Calculated properties

NiCrP2 (P2_1/m) by r2SCAN → largest atomic moment 0.86 μB, magnetisation 0.00 T, size of the spin polarisation at Fermi level 0.0 %
CrGdS3 (Pnma) by PBE → largest atomic moment 6.89 μB, magnetisation 0.00 T, lead of parallel spins over the best other order -34 meV per magnetic atom